Within DD-PBE0 on HSE06 geometries, Si on Al's site next to a vacancy of O in alpha-Al2O3 (space group R-3c) (charge 0, spin 1/2, about C1 symmetry, nucleus: Al with 5 O at 1.85 to 2.00 Å, 3.48 Å from the atom with the most spin) (remark: this charge is never the stable one) is found to have a ²⁷Al quadrupolar coupling constant of -3.14 MHz and a spin-up minus spin-down electron count in the atom's Voronoi cell of 0.166 electrons. Within DD-PBE0 on HSE06 geometries, the O-vacancy pair (O_N–Vac_Al) in wurtzite aluminium nitride (charge +1, spin 3/2, about Cs symmetry, nucleus: Al with 4 N at 1.88 to 1.90 Å, 1.9 Å from the atom with the most spin, mean of 2 alike) (remark: a state with opposed spins is lower; the ground state is unsure) is found to have a ²⁷Al quadrupolar coupling constant of 4.56 MHz and a spin-up minus spin-down electron count in the atom's Voronoi cell of 0.002 electrons.